Computed values

HISS run on Si1 W1(101) slab (space group P4/nmm, tetragonal), 11.0 Å thick layer finished: work function φ = 4.87 eV